Si3Ge2C (Cmc21) by DFT-PBEsol -> computed energy gap 0.81 eV
cubic HfIr₂Zn (#225), (110) face, thickness t = 8.8 Å by optB86b-vdW -> computed energy gap 0.00 eV
In3GaSb4 (P-4m2), Ge substituting for Ga, 1 in 4 by DFT-r2SCAN (remark: doubtful) -> total spin moment per cell 0.250 μB, maximum spin magnetic moment on a single atom 0.036 μB
tetragonal MgY₂CoC (#123) by DFT-PBEsol -> ΔE_f -0.26 eV/atom
cubic TiRuNiAl (#216), neutral Al-on-Ni antisite, 32-atom host supercell by optB86b-vdW -> DOS within ~0.4 eV of E_F 0.689 states/eV per atom
SnPt2Se6 (P-31m), sheet, 1 layer by DFT-r2SCAN (remark: doubtful: it includes the strain energy of another functional's geometry) -> ΔE_f -0.46 eV/atom
monoclinic Ge₂OF₄ (#9), neutral F vacancy (site 1 of 4), 28-atom host supercell by DFT-r2SCAN (remark: doubtful: the result may have an error that comes from the set-up or the analysis) -> maximum spin magnetic moment on a single atom 0.145 μB
tetragonal MoOBr₄ (#79), neutral native Br interstitial, 30-atom host supercell by DFT-HSE06 -> computed largest eigenvalue gap in the neighborhood of the Fermi level 0.377 eV, computed E_gap (HOMO-LUMO) 0.365 eV, total spin moment per cell 1 μB, maximum spin magnetic moment on a single atom 0.453 μB
hexagonal Hf₃Cu₂Zn₃ (#189), Cd dopant on a Cu site, 1/6 substitution by DFT-PBEsol -> DOS within ~0.4 eV of E_F 0.717 states/eV per atom
rhombohedral Tl₂MnGeCl₆ (#148), (101̄0) face, thickness t = 8.3 Å by DFT-r2SCAN (remark: not the ground state; doubtful: it includes the strain energy of another functional's geometry) -> specific surface energy 0.11 J m⁻²
tetragonal Mg₄La₅Al (#123), (110) face, thickness t = 10.9 Å by HSE12s -> computed energy gap 0.00 eV
orthorhombic Ti₆SnPb (#38) by PET-MAD-S 1.6 (machine-learned potential) -> mixing enthalpy with respect to Cmcm Ti₃Sn and Cmcm Ti₃Pb 8.418 meV/atom
rhombohedral Ge₆SiC (#160), (112̄0) face, thickness t = 5.7 Å by DFT-r2SCAN -> work function 4.83 eV
tetragonal ZrTiFe₂Ir₂Al₂ (#115), Pt dopant on a Fe site, 1/8 substitution by DFT-PBEsol (remark: doubtful) -> ΔE_sub -0.38 eV
tetragonal Rh₃Pt (#139), (100) face, thickness t = 3.8 Å by r2SCAN+D3(BJ)-ATM -> DOS within ~0.2 eV of E_F 2.042 states/eV per atom
LiSbF6 (R-3), Hg substituting for Li, 1 in 4 by r2SCAN+D4 -> computed largest eigenvalue gap in the neighborhood of the Fermi level 3.571 eV, computed E_gap (HOMO-LUMO) 0.238 eV
HgI₂, Cd dopant on a Hg site in a sheet, 1/8 substitution by DFT-HSE06 -> valence band maximum below the vacuum level 7.10 eV
CeRuSn (C2/m), (001) surface, 19.2 Å film by r2SCAN+SOC (remark: doubtful: the average over energy may be far from the value at the Fermi level itself, and can even change the other way) -> DOS within ~0.2 eV of E_F 0.975 states/eV per atom
In3SeF7 (P3m1) by rVV10 -> bulk modulus B 18 GPa
monoclinic SrAuO₂ (#12) by DFT-HSE06 -> computed largest eigenvalue gap in the neighborhood of the Fermi level 2.927 eV, computed E_gap (HOMO-LUMO) 2.927 eV
tetragonal Ga₂S₂Te (#109), Sn dopant on a Te site, 1/6 substitution by PET-OMat-S (machine-learned potential) -> ΔE_sub 1.58 eV
Zr4NiCu (I422), Ta substituting for Zr, 1 in 16 by SOGGA (remark: doubtful: it includes the strain energy of another functional's geometry) -> ΔE_sub 0.43 eV
trigonal CoAl₆Si₂ (#157), neutral Al vacancy (12-fold site), vs. pure elements, 27 atoms/cell by DFT-r2SCAN -> formation enthalpy 1.67 eV
cubic Ta₃In (#223) by DFT-HSE06 (remark: doubtful: it includes the strain energy of another functional's geometry) -> ΔE_f 0.08 eV/atom